Computed values

At the r2SCAN level, N replacing O (site 1 of 3) in SnGa2O4 (Ama2) (substitution level 1/24) shows a substitution energy E_sub of 4.36 eV. According to HSE06, B substituting for N (next to 1 Mo and 5 Ta) in Ta3MoN4 (P2/m) (1 in 16) (remark: doubtful: it includes the strain energy of another functional's geometry) has a substitution energy E_sub of 1.63 eV. According to r2SCAN, W substituting for Mo (site 2 of 4) in Mo9Pt2Ag (P2/m) (1 in 18) has a substitution energy E_sub of 0.17 eV. According to r2SCAN+D3(BJ), Ti replacing Ta (site 1 of 2) in Ta3V2CN4 (P-6m2) (substitution level 1/12) has a substitution energy E_sub of -0.41 eV. According to HSE06, Pd replacing Ni in NiAl3 (Pnma) (substitution level 1/8) has a substitution energy E_sub of -0.40 eV. According to r2SCAN, In replacing Al in Al2O3 (Pbcn) (substitution level 1/16) (remark: doubtful: the cell isn't fully relaxed) has a substitution energy E_sub of 4.47 eV. At the r2SCAN level, La substituting for Ra in RaO (Fm-3m) (1 in 16) (remark: doubtful) shows a substitution energy E_sub of -1.02 eV. According to LAK, Cd replacing Cr in TaCr2 (Fd-3m) (substitution level 1/16) (remark: doubtful: it includes the strain energy of another functional's geometry) has a substitution energy E_sub of 2.06 eV. According to PBEsol, In replacing Tl in TlPdF3 (Pm-3m) (substitution level 1/8) has a substitution energy E_sub of 0.45 eV. According to r2SCAN+rVV10+SOC, In substituting for Si in Sc3CuZn3Si2 (P31m) (1 in 6) (remark: doubtful: it includes the strain energy of another functional's geometry) has a substitution energy E_sub of 1.25 eV. At the HSE06 level, Ga replacing Ge (site 3 of 3) in K2Cu3Ge5O14 (P-1) (substitution level 1/5) (remark: doubtful: it includes the strain energy of another functional's geometry) shows a substitution energy E_sub of 1.20 eV. At the HSE06 level, Mn replacing Fe in Zr3Fe (Cmcm) (substitution level 1/6) shows a substitution energy E_sub of 0.79 eV. At the LDA level, H replacing O (4-fold site) in high-pressure clinoenstatite (MgSiO3) (C2/c) (substitution level 1/24) (remark: doubtful: it includes the strain energy of another functional's geometry) shows a substitution energy E_sub of 7.89 eV. According to r2SCAN, La replacing Zr in reidite (ZrSiO4) (substitution level 1/4) has a substitution energy E_sub of 3.28 eV. According to PBEsol, In substituting for Zr in ZrO2 (Pca21) (1 in 8) has a substitution energy E_sub of 7.80 eV. At the r2SCAN level, In replacing Ag (11-fold site) in La2Ag3Cu2 (C2/m) (substitution level 1/12) shows a substitution energy E_sub of -0.40 eV. At the PBEsol level, Bi replacing Sb in Sr3SbBr3 (Pm-3m) (substitution level 1/4) shows a substitution energy E_sub of 0.42 eV. At the r2SCAN level, Te substituting for Se (next to 1 Cd and 3 Hg) in Cd2HgSSe2 (P3m1) (1 in 8) shows a substitution energy E_sub of 0.35 eV. According to WC, Hg substituting for Al in ZrAuAl2 (P4/mmm) (1 in 16) (remark: doubtful: it includes the strain energy of another functional's geometry) has a substitution energy E_sub of 0.42 eV. At the SevenNet-0 (machine-learned potential) level, Cu replacing Zn in Cd3ZnSSe3 (Amm2) (substitution level 1/4) shows a substitution energy E_sub of 1.32 eV. According to r2SCAN, Cl replacing Se in CsCrSe2 (R-3m) (substitution level 1/14) has a substitution energy E_sub of -0.33 eV. According to r2SCAN+SOC, Au replacing Pd (site 1 of 4) in Hf2Pd9Sn (P4/mmm) (substitution level 1/18) has a substitution energy E_sub of 0.76 eV. According to SevenNet-l3i5+D3(BJ) (machine-learned potential), C replacing N in Ca2BeN2 (I4/mmm) (substitution level 1/10) has a substitution energy E_sub of 4.00 eV. According to HSE06, Zn replacing Ga in AgCd2GaS2Se2 (Pm) (substitution level 1/4) has a substitution energy E_sub of 0.09 eV.